{"compound": "2H-molybdenum(IV) selenide", "system": "Gd-for-Mo substitution", "method": "DD-RSH-CAM", "remark": "this method missed its lab check", "maximum stable charge state, q_max [e]": 0.00}
{"compound": "ordered In₀.₅Al₀.₅P", "space_group": "P4̄m2, no. 115", "system": "Hf-for-Al substitution", "method": "DD-RSH-CAM", "remark": "a lower state may be missing; a further charge may be stable; this method missed its lab check", "maximum stable charge state, q_max [e]": 1}